DFT results

Within LAK on r2SCAN geometries, an In atom (neighbours O at 2.07, 2.15 and 2.23 Å; nearest metal Zn at 3.19 Å; 2.91 Å from the defect) with the most spin in its sphere at an O vacancy holding one H (charge 0; as H on metal; the missing O was bonded to 2 In, 1 Ga and 1 Zn; nearest metals Zn at 2.0 Å, Ga at 2.2 Å, In at 2.6 Å, In at 2.9 Å and Ga at 3.2 Å) in low-density amorphous InGaZnO4 (4.75 g/cm³) (remark: a learned potential made the glass; this form is never the stable one in HSE06) is found to have a s-orbital spin population in the atom's PAW sphere of 0.224 electrons, a np↑ − np↓ within the atomic PAW sphere of 0.084 electrons and a d spin density integrated over the atom's PAW sphere of -0.006 electrons.